compound; symmetry; functional; CBM effective mass [m_0]
As4Te3SeCl4; P1, No. 1; HSE06+D3(BJ); 0.56